First-principles data

Ti 5-mer on Si(111) with a complete CH3 termination of one CH3 on every top Si atom, most favorable adsorption geometry found, cluster unreacted with the surface by r²SCAN+rVV10 (remark: this method missed its lab check; may include a change of the surface itself; rests on an intact structure that is metastable against reacting with the surface) => formation energy per atom relative to the bulk metal 2.58 eV, mean adsorption energy per atom relative to free atoms (positive = exothermic) 2.30 eV, fragmentation energy, N → 3 + 2 atoms, both fragments adsorbed 3.29 eV
supported Ni_2 cluster on bare m-HfO2(-111), most favorable adsorption geometry found, cluster unreacted with the surface by r²SCAN+rVV10 (remark: this method missed its lab check) => formation energy per atom relative to the bulk metal 1.94 eV, mean adsorption energy per atom relative to free atoms (positive = exothermic) 2.91 eV
Co cluster with 3 atoms on Pt(111), most favorable adsorption geometry found, cluster unreacted with the surface by r²SCAN+rVV10 (remark: this method missed its lab check; includes a change of the slab's own moment; the program warned about an electronic state; the reference is hcp Co, though this method puts fcc lower) => formation energy per atom relative to the bulk metal 0.55 eV
a 4-atom Au cluster on bare Ge(100), with buckled dimers (p(2×2)), lowest form found, unreacted with the surface by rev-vdW-DF2 (remark: the same calculation in r2SCAN+rVV10 missed its lab check; rests on an intact structure that is metastable against reacting with the surface; the flat form isn't level) => formation energy per atom relative to the bulk metal 0.38 eV, mean adsorption energy per atom relative to free atoms (positive = exothermic) 2.99 eV, fragmentation energy, N → 2 + 2 atoms, both fragments adsorbed 0.37 eV
a 6-atom Pd cluster on bare WC(0001), ending in W, lowest form found, unreacted with the surface by RPBE (remark: the same calculation in r2SCAN+rVV10 missed its lab check; a larger cell may hold a lower, longer shape; this method wrongly makes the bulk metal magnetic) => formation energy per atom relative to the bulk metal -0.75 eV
adsorbed Au6 cluster on the basal plane of monolayer 1T-HfS2, most favorable adsorption geometry found, cluster unreacted with the surface by PBEsol (remark: the same calculation in r2SCAN+rVV10 missed its lab check) => formation energy per atom relative to the bulk metal 1.17 eV, mean adsorption energy per atom relative to free atoms (positive = exothermic) 2.56 eV, fragmentation energy, N → 4 + 2 atoms, both fragments adsorbed 1.78 eV, fragmentation energy, N → 3 + 3 atoms, both fragments adsorbed 1.47 eV
Co_6 on clean NiAl(110), most favorable adsorption geometry found, cluster unreacted with the surface by r²SCAN+rVV10 (remark: this method missed its lab check; the reference is hcp Co, though this method puts fcc lower) => formation energy per atom relative to the bulk metal 0.95 eV
Ru_4/TiN(111)-Ti (clean surface, Ti-terminated), most favorable adsorption geometry found, cluster unreacted with the surface by r²SCAN+rVV10 (remark: this method missed its lab check; a larger cell may hold a lower, longer shape; the slab's magnetism may be an artefact) => formation energy per atom relative to the bulk metal 0.28 eV, mean adsorption energy per atom relative to free atoms (positive = exothermic) 6.39 eV, fragmentation energy, N → 2 + 2 atoms, both fragments adsorbed 0.21 eV
Al_6 on clean β-Si3N4(0001), most favorable adsorption geometry found, cluster unreacted with the surface by r²SCAN+rVV10 (remark: this method missed its lab check; the surface is metastable, as it has a lower form; the flat form isn't level) => formation energy per atom relative to the bulk metal -0.78 eV, mean adsorption energy per atom relative to free atoms (positive = exothermic) 4.52 eV, fragmentation energy, N → 4 + 2 atoms, both fragments adsorbed 0.27 eV, fragmentation energy, N → 3 + 3 atoms, both fragments adsorbed -1.23 eV
a 2-atom Mo cluster on α-cristobalite SiO2(101) with 4.9 F per nm², lowest form found, unreacted with the surface by PBEsol (remark: the same calculation in r2SCAN+rVV10 missed its lab check) => formation energy per atom relative to the bulk metal 4.74 eV, mean adsorption energy per atom relative to free atoms (positive = exothermic) 2.38 eV
a 5-atom Pd cluster on bare α-Al2O3(0001), lowest form found, unreacted with the surface by r²SCAN+rVV10 (remark: this method missed its lab check; this method wrongly makes the bulk metal magnetic) => formation energy per atom relative to the bulk metal 1.58 eV
2-atom Au cluster on a free-standing MoS2 monolayer with 1/16 of the top-layer S atoms removed, most favorable adsorption geometry found, cluster unreacted with the surface by r²SCAN+rVV10 (remark: this method missed its lab check) => formation energy per atom relative to the bulk metal 0.98 eV, mean adsorption energy per atom relative to free atoms (positive = exothermic) 2.83 eV
cluster of 2 copper atoms on a (100)-oriented Si0.5Ge0.5 substrate whose (2×1) surface is passivated with one H per dimer atom, most favorable adsorption geometry found, cluster unreacted with the surface by r²SCAN+rVV10 (remark: this method missed its lab check; rests on an intact structure that is metastable against reacting with the surface) => formation energy per atom relative to the bulk metal 1.60 eV, mean adsorption energy per atom relative to free atoms (positive = exothermic) 2.54 eV
Pd cluster with 4 atoms on W(110), most favorable adsorption geometry found, cluster unreacted with the surface by RPBE (remark: the same calculation in r2SCAN+rVV10 missed its lab check; this method wrongly makes the bulk metal magnetic) => formation energy per atom relative to the bulk metal -0.91 eV
graphene with an adsorbed Pd_3 cluster, most favorable adsorption geometry found, cluster unreacted with the surface by r²SCAN+rVV10 (remark: this method missed its lab check; this method wrongly makes the bulk metal magnetic) => formation energy per atom relative to the bulk metal 2.44 eV
adsorbed Co6 cluster on the basal plane of monolayer 1T-PtSe2, most favorable adsorption geometry found, cluster unreacted with the surface by r²SCAN+rVV10 (remark: this method missed its lab check; a larger cell may hold a lower, longer shape; rests on an intact structure that is metastable against reacting with the surface; the reference is hcp Co, though this method puts fcc lower) => formation energy per atom relative to the bulk metal 1.87 eV